Simulation summary

Y6Cu11O24 [P-1] | hybrid DFT (HSE06) | computed bandgap: 1.17 eV
KAsO3 [P212121] | DFT (r2SCAN) | ΔE_hull: 10 meV/atom | cohesive energy of the solid: 4.11 eV/atom | density ρ: 3.06 g/cm3
La3Cu4In2 [C2/m] | DFT (r2SCAN) | real part of the dielectric function at 633 nm: -7.1 | ε″(633 nm): 18
Zr2Fe3Co [R-3m] | DFT (r2SCAN) | d ln M/d ln V: 1.16 | incompressibility K: 140 GPa